Simulation summary

Formula	Case	Theory	Remark	Result
amorphous SiO2 surface with 4.1 OH groups per nm²	band of the C-H stretch of CH bonded to two C (5 modes per cell) at the reacting site after the step O-H* + SiPh(OMe)3 → O-SiPh(OMe)2* + MeOH, cell area 1.5 nm²	DFT-PBEsol	one small patch, and a learned potential made the glass; the product may have lower forms	d_avg of the bonds involved in the stretching mode 1.096 angstrom
Si(111) surface with all other sites capped by H	band of the Si-H stretch of SiH bonded to three Si (2 modes per cell) at the reacting site before the step SiH2Cl2(g) → SiHCl2* + H* (at two neighbouring top atoms (bare Si and bare Si)), cell area 1.2 nm²	r2SCAN+rVV10	-	d_avg of the bonds involved in the stretching mode 1.495 angstrom; Cartesian interatomic force constant along the bond 15.9 eV/Å²
β-Si3N4(0001) with NH2 and NH coverages of 6.0 and 6.0 nm⁻²	band of the N-H stretch of hydrogen-bonded NH bonded to two Si (the lower in wavenumber of 2 such; one mode per cell) at the reacting site after the step N-H* + SiMe3Cl → N-SiMe2Cl* + CH4, cell area 1.5 nm²	HSE06-D3(BJ)	the product may have lower forms	d_avg of the bonds involved in the stretching mode 1.029 angstrom
hydroxylated monoclinic HfO2(-111), with 2.3 terminal OH and 2.3 bridging OH per nm²	band of the Si-O stretch of O bonded to Hf and Si (one mode per cell) at the reacting site after the step O-H* + SiMe2(NMe2)2 → O-SiMe2(NMe2)* + HNMe2, 1.3 nm² cell	DFT-PBEsol	the product may have lower forms	d_avg of the bonds involved in the stretching mode 1.639 angstrom